{"formula": "Ba₂SiSSe₃", "sg": "#11", "xc": "DFT-PBEsol", "remark": "doubtful", "directional harmonic mean hole mass ⟨1/mh*⟩⁻¹ [mₑ]": 0.446}
{"formula": "Au₂SnBi", "sg": "#187", "xc": "DFT-r2SCAN", "calculated energy band gap [eV]": 0.00}